According to AM05, zinc metasilicate (space group C2/m, monoclinic) (under uniaxial strain of -2.25% in the [010] direction, other dimensions fixed) has a mean electron effective mass of 0.35 m_e. According to PBE, NaNbO₂ (space group P3m1, trigonal) has a formation energy of -1.67 eV/atom. According to PBE, Pb2TiSnO6 (space group Fm-3m) (+2% uniaxial strain along [110]) has a mean electron effective mass of 0.31 m_e. According to PET-OMat-S (machine-learned potential), ScBi₂GaO₆ (space group R3, rhombohedral) has an elastic constant C44 of 39.28 GPa, a Poisson's ratio (Hill average) of 0.312, a longitudinal speed of sound in a polycrystal of 4.510 km/s, a transverse speed of sound in a polycrystal of 2.356 km/s and an elastic Debye temperature of 331.1 K. At the PBE level, Al₂PAs (space group P3m1, trigonal) (cell parameters taken from Ga₂PAs) shows a calculated band gap of 1.61 eV. At the PBE level, HfTa₂Nb₂C₅ (space group Imm2, orthorhombic) (+3% (001) biaxial strain, out-of-plane dimension fixed) shows a mean distance to the nearest neighbour of 2.279 Å, a shortest distance from Hf to its first shell of neighbours of 2.318 Å and a longest distance from Hf to its first shell of neighbours of 2.325 Å. At the MACE-MPA-0 (machine-learned potential) level, HfRhGe (space group P-62m, hexagonal) shows a volume of 16.6 Å³/atom. At the PBE level, Pt₂AuAg (space group P2/m, monoclinic) (under biaxial strain of -0.75% in the (001) plane) shows a volume of 16.4 Å³/atom.